DFT results

Compound & Space group & Functional & Result \\
\hline
WIr3Ga2 & P4/mmm & r²SCAN & interband ε2 at 0.5 eV 46; interband ε2 at 0.75 eV 34; interband ε2 at 1 eV 30; interband ε2 at 1.25 eV 29; interband ε2 at 1.5 eV 29; interband ε2 at 2 eV 22 \\
Ta2PtAl & Immm & r²SCAN & interband ε2 at 0.5 eV 49; interband ε2 at 0.75 eV 50; interband ε2 at 1 eV 37; interband ε2 at 1.25 eV 34; interband ε2 at 1.5 eV 26; interband ε2 at 2 eV 17 \\
Th2FeB10 & Pbam & r²SCAN & interband ε2 at 0.5 eV 36; interband ε2 at 0.75 eV 25; interband ε2 at 1 eV 20; interband ε2 at 1.25 eV 12; interband ε2 at 1.5 eV 10; interband ε2 at 2 eV 12 \\
Tl2Ag2F7 & Cmmm & r²SCAN & interband ε2 at 0.5 eV 0.39; interband ε2 at 0.75 eV 0.42; interband ε2 at 1 eV 0.31; interband ε2 at 1.25 eV 0.27; interband ε2 at 1.5 eV 0.28; interband ε2 at 2 eV 2.2 \\
Y3Pd2Ga3Ge & P-62m & r²SCAN & interband ε2 at 3 eV 17; interband ε2 at 5 eV 7.3 \\
Hf3GeN & Cmcm & r²SCAN & interband ε2 at 3 eV 13; interband ε2 at 5 eV 9.4 \\
Y4CuAg3 & P4/mmm & r²SCAN & interband ε2 at 3 eV 5.6; interband ε2 at 5 eV 6.2 \\
Sr2RhPdAl4 & Amm2 & r²SCAN & interband ε2 at 0.5 eV 62; interband ε2 at 0.75 eV 41; interband ε2 at 1 eV 27; interband ε2 at 1.25 eV 20; interband ε2 at 1.5 eV 13; interband ε2 at 2 eV 7.9 \\